First-principles data

Ba3Cu2Ga3 (C2/m) | DFT (r2SCAN) | interband ε2 at 3 eV: 5.3 | interband ε2 at 5 eV: 4.2
UBi (R-3m) | r2SCAN+rVV10 | interband ε2 at 0.5 eV: 25 | interband ε2 at 0.75 eV: 17 | interband ε2 at 1 eV: 13 | interband ε2 at 1.25 eV: 12 | interband ε2 at 1.5 eV: 12 | interband ε2 at 2 eV: 10